{"compound": "nitrogen at a Σ13 (510)[001] symmetrical tilt grain boundary in body-centered cubic tungsten", "system": "1.3 solute atoms per nm²", "method": "r²SCAN", "remark": "this method missed its lab check", "impurity segregation energy at its preferred segregation site, relative to its preferred site in bulk tungsten (negative if bound) [eV]": -2.71}